First-principles data

HSE06 run on interstitial H near the interface of SiO2 on relaxed Si0.75Ge0.25(001), Si0.75Ge0.25 side of interface 1, 0.2 Å in, coordinated by 2 Si when charged +1 and by 1 Si when charged -1 (remark: one site in one model; a metastable level; this method missed its lab check) finished: defect transition level (+1/0) above E_V of Si0.75Ge0.25 = 0.90 eV, trap depth below the Si0.75Ge0.25 conduction band edge, +1/0 transition = 0.11 eV, ε(+1/0) − E_VBM, a-SiO2 = 5.05 eV, (+1/0) charge transition level below the CBM of amorphous SiO2 = 2.42 eV
r²SCAN run on N on Si's site near the interface of pseudomorphic Si0.75Ge0.25 on Si(001), 7.2 Å into Si from interface 1, 4-fold Si-coordinated site (remark: one site in one model; one charge is only metastable; the same calculation in HSE06 missed its lab check) finished: defect transition level (+1/0) above E_V of Si0.75Ge0.25 = -0.08 eV
TASK run on interstitial hydrogen near the interface of a HfO2/SiO2 stack on Si0.75Ge0.25(001) strained to the Si lattice, 1.4 Å into the amorphous SiO2 from interface 4, the lower (001) face of Si0.75Ge0.25 against SiO2, bonded to 1 Si at charge +1, bonded to 1 Si at charge -1 (remark: one site in one model; its rebonding leaves an atom further out short of a bond; the same calculation in HSE06 missed its lab check) finished: defect transition level (0/-1) above E_V of Si0.75Ge0.25 = 0.53 eV